Calculated properties

According to dielectric-dependent range-separated hybrid r²SCAN, OH on As's site in free-standing monolayer arsenene (buckled honeycomb) (remark: such values missed their lab check) has an E(+1/0) - E_VBM of 0.17 eV, a donor ionization energy (+1/0) of 2.91 eV, an absolute (+1/0) transition level (vacuum level = 0) of -6.12 eV, an acceptor ionization energy (0/-1) of 2.25 eV, an E_CBM - E(0/-1) of 0.83 eV and an absolute (0/-1) transition level (vacuum level = 0) of -4.05 eV.